Computed values

Calculations on rhombohedral gallium oxyhydroxide (space group R3m, No. 160) with a switching path (energies and Berry phases in r2SCAN) yield a theoretical polarization switching field of 9.7 MV/cm.
With a switching path (energies and Berry phases in r2SCAN+rVV10), we obtain for orthorhombic CaSn2F6 (calcium tin fluoride) (space group Cmc21, No. 36) a theoretical polarization switching field of 44.3 MV/cm.
With a switching path (energies and Berry phases in LDA), we obtain for rhombohedral sodium hexafluoroyttrate (space group R3, No. 146) a theoretical polarization switching field of 60.5 MV/cm.
With a switching path (energies and Berry phases in r2SCAN), we obtain for rhombohedral scandium oxyhydroxide (space group R3m, No. 160) a theoretical polarization switching field of 16.0 MV/cm.
With a switching path (energies and Berry phases in r2SCAN), we obtain for Sb4AsF15 (space group Ama2) a theoretical polarization switching field of 20.6 MV/cm.